Ni₃₆Al₅₄C₁₀ (amorphous), melted and then quenched / r2SCAN on PBEsol geometries (remark: some light atoms bonded to each other; not fully relaxed; a learned potential made the glass) / DOS at the Fermi level: 0.31 states/(eV atom)
otherwise H-passivated Si(001)-(2×1) surface, band of the rock of GeH2 bonded to two Ge (mixed with the rock of GeH3 bonded to Ge; one mode per cell) at the reacting site after the step Ge2H6(g) → Ge2H5* + H* (at the two atoms of one dimer (bare Ge and bare Ge)), 2.4 nm² surface cell / r2SCAN+rVV10 (remark: the product may have lower forms) / vibrational frequency in the harmonic approximation: 311 cm^-1 / harmonic freq. (deuterated, H → D): 236 cm^-1
Cu6Sn5 [C2/c], η′-phase structure, axes b < c < a, β = 98°, in shear on (110) along [-110], other stresses relaxed / GGA-PBEsol (remark: not checked against measurements; earlier instabilities weren't tested) / engineering shear strain γm corresponding to the stress maximum: 19.2 %
hafnium nitride (HfN) [Fm-3m], Nb impurity, chemical potentials bounded by the elemental phases or spontaneous vacancy formation, competing compounds not considered / r²SCAN (remark: this method missed its lab check) / activation energy for Hf-vacancy-mediated diffusion at equilibrium under Hf-rich conditions, referenced to the most stable site: 5.42 eV / equilibrium activation energy Q for diffusion via Hf vacancies in the N-rich limit, measured from its lowest-energy site: 4.53 eV
gaseous SnHI, name: hydridoiodotin / G0W0@ωB97X-D3(BJ)//ωB97X-D3(BJ) / binding energy of the occupied level numbered 1 from the HOMO, degenerate sets counted once: 8.8 eV
α-quartz SiO₂(10-10) slab with vicinal silanols at 7.6 per nm², band of the bend of OH bonded to Si (the lower in wavenumber of 2 such; one mode per cell) at the reacting site after the step O-H* + HfCl4 → O-HfCl3* + HCl, 1.3 nm² surface cell / r2SCAN+rVV10 (remark: such values missed their lab check in r2SCAN+rVV10; the product may have lower forms) / vibrational frequency in the harmonic approximation: 1033 cm^-1
In-Ga-Zn oxide (amorphous, 2:1:3 metal atomic ratio), O atom (bonded to 4 In and 1 Zn; to 3 In and 1 Zn without the defect; 3.55 Å from the defect) at an O vacancy (charge +2; the missing O was bonded to 2 In and 2 Zn; nearest metals In at 2.3 Å, In at 2.6 Å, Zn at 2.7 Å, Zn at 3.0 Å and Zn at 3.1 Å) / r²SCAN (remark: such values missed their lab check; a learned potential made the glass) / nuclear quadrupole coupling constant C_Q of ¹⁷O: 1.74 MHz / EFG asymmetry parameter η: 0.59
zinc-blende Si₀.₅Ge₀.₅, manganese-for-silicon substitution, an ordered alloy, charge -1, spin 2, about Cs symmetry, nucleus: Si with 4 Ge at 2.37 to 2.41 Å, 3.95 Å from the atom with the most spin, mean of 2 alike / DD-PBE0 on HSE06 geometries (remark: may be spin-contaminated) / local spin population from Voronoi analysis: 0.014 electrons
gas-phase dissociation YCl3(thf)⁻ → YCl2(thf)⁻ (as loosely held pieces) + Cl, thf: tetrahydrofuran / ωB97M-V//ωB97X-D3(BJ) (remark: not checked against measurements) / E_diss at 0 K: 5.44 eV
gallium phosphide (GaP) [F-43m], Ga knock-on, primary knock-on atom with 4 bonds to P, given 17.2 eV of kinetic energy along [-1 -0.72 0.65], 11° from head-on with a bonded neighbor, aimed 0.5 Å wide of the P atom 2.3 Å ahead, one 144-atom simulation at 0 K / HSE06 on r2SCAN geometries (remark: not checked against measurements) / stored defect energy after relaxation: 3.08 eV
Nb₅B₆ [Cmmm], cell chosen so that a < b / r2SCAN + spin-orbit coupling (remark: not checked against measurements) / (ρ₀λ)_a, constant mean free path: 11.7 ×10⁻¹⁶ Ω m² / ρλ along the b axis at constant λ: 12.5 ×10⁻¹⁶ Ω m² / ρ₀λ product along c (constant mean free path approximation): 14.1 ×10⁻¹⁶ Ω m² / (ρ₀λ)_avg, average over transport directions, constant mean free path: 12.7 ×10⁻¹⁶ Ω m²
reaction AlH3(N(CH3)3)* → AlH2(N(CH3)3)* + H* on Al-terminated Al3Ti(110) precovered with 17.1 Al per nm², supercell area of 1.4 nm² / harmonic transition-state theory on RPBE//rev-vdW-DF2 (remark: the saddle has no imaginary mode on a rigid slab; may be too fast, as any rise to the separated fragments isn't counted) / log₁₀ of the forward rate constant kf (s⁻¹) at 200 °C: 11.0 / log₁₀ of the forward rate constant kf (s⁻¹) at 300 °C: 11.4 / log₁₀ of the forward rate constant kf (s⁻¹) at 400 °C: 11.7 / log10 of the reaction probability per gas-surface collision at 300 °C: -5.3
diffusion of the F interstitial or interstitialcy along the (11-22) twin boundary in WC-type TaN / GGA-PBEsol (remark: not checked against measurements) / defect segregation energy, E_seg, from the TaN bulk to the boundary (negative for attraction): -4.68 eV
reaction Rh(C2H4)2(acac)* → Rh(CH3C(O)CHC(CH2)O)(C2H4)2* + H* on Rh(211) precovered with 7.9 O per nm², 1.78 nm² cell, acac: acetylacetonate / harmonic transition-state theory on optB88-vdW//rev-vdW-DF2 (remark: the same calculation in rev-vdW-DF2 missed its lab check on clean surfaces' barriers; the surface itself rearranges; any barrier to entering the layer is left out; may be too fast, as any rise to the separated fragments isn't counted) / log10 of the probability of reaction per impinging gas molecule at 300 °C, provided the layer does not block it: -3.5
cobalt (Co) [P6₃/mmc], tensile loading in the [10-10] direction, uniaxial stress state / RPBE (remark: past the first instability in PBEsol) / true tensile stress at 12.5% strain: 20.9 GPa / true tensile stress at 15% strain: 22.4 GPa / true tensile stress at 17.5% strain: 23.4 GPa / true tensile stress at 20% strain: 24.2 GPa / true tensile stress at 22.5% strain: 24.6 GPa / true tensile stress at 25% strain: 24.7 GPa
A-type lanthanum oxide, interstitial manganese / r2SCAN with HSE06 band edges (remark: a lower state may be missing; less sure for a partly filled d or f shell; r2SCAN misplaces the host's 4f levels; an unsure finite-size correction; the carriers may be the host's own; a charge may not be stable; the host's gap may be too narrow) / (5+/4+) transition level above the valence band: 0.51 eV / (5+/4+) transition level below the conduction band: 4.77 eV